DFT results

r2SCAN meta-GGA gives the Σ33 (225)[1-10] symmetric tilt grain boundary in fcc Cu (remark: may include another fault beside the boundary; a lower structure may exist; may depend on the cell's size) a nearest-neighbour Cu–Cu spacing (minimum) of 2.37 Å.